Calculated properties

According to HSE06, Rh2In3 in P-3m1 has a volume of 19.1 Å³/atom.